{"formula": "Pd2TeSe6 (11-20)", "sg": "P-31m, No. 162", "case": "6.7 Å thick film", "xc": "PBEsol", "ionization potential [eV]": 5.02}